Calculated properties

[r2SCAN ΔSCF on r2SCAN+rVV10 geometries] adsorbate-free Cu (111) facet, surface Cu atom (bonded to H and 9 Cu, and to B of the adsorbate; 0.1 Å above the adsorbate-free surface's top heavy atom) beside the adsorbed product of the step BH3 → BH2* + H*, at a coverage of 1.14/nm² (remark: its lab check passed, but had no case like this; the product may have lower forms): Cu 2p3/2 binding energy (referenced to the Fermi level, calibrated to one measured line) = 933.01 eV, Cu 2p3/2 binding energy shift relative to the substrate peak = 0.21 eV, Cu 2p3/2 CLS in the initial-state approximation, relative to the substrate peak = 0.45 eV, ΔBE_final(Cu 2p3/2) vs. substrate peak = -0.24 eV